DFT results

HfZrFeGe2 (C2/m) | r2SCAN | resistivity–mean free path product along the worst axis: 39.0 ×10⁻¹⁶ Ω m²
FrMnAlF6 (Imma, no. 74) | r²SCAN+U | magnitude of m_s(Mn) with SOC: 4.23 μB
CuGe2P3 (Imm2, no. 44) | HSE06+SOC | smallest eigenvalue of the electron effective-mass tensor: 0.13 m_e | largest principal electron effective mass: 0.34 m_e | electron DOS mass m_de: 0.33 m_e | effective DOS N_c (T = 300 K): 4.7e+18 per cm³ | effective mass of holes: 0.32 m_e | minimum hole effective mass over all directions: 0.14 m_e; vs experiment: CuGe2P3 (F-43m): hole mass 0.56 m_e (optical effective mass, p-type, Hall and infrared reflectivity)
Rh4Pt5Zn (P4/mmm) | r2SCAN | incompressibility: 250 GPa
Mg2NbPt3Sb3 (Cc, no. 9) | HSE06 | theoretical smallest valence-to-conduction band separation at the same k-point: 0.76 eV | theoretical E_g (with SOC): 0.64 eV | theoretical E_g^dir (with SOC): 0.64 eV
Na2MnN2 (Ibam, no. 72) | r2SCAN | conduction-band effective mass: 1.60 m_e
PbSc2S4 (Pnma, no. 62) | HSE06 | theoretical smallest valence-to-conduction band separation at the same k-point: 2.61 eV | theoretical E_g (with SOC): 2.19 eV | theoretical E_g^dir (with SOC): 2.56 eV
CsKLiBr3 (Cmcm, no. 63) | r²SCAN+rVV10 | electron DOS mass m_de: 0.39 m_e | effective DOS N_c (T = 300 K): 6.1e+18 per cm³ | energy distance from the lowest conduction band to the next: 0.87 eV | effective mass of holes: 3.7 m_e | density of states effective mass of holes: 4.8 m_e | effective density of states at the valence band edge at room temperature: 2.6e+20 per cm³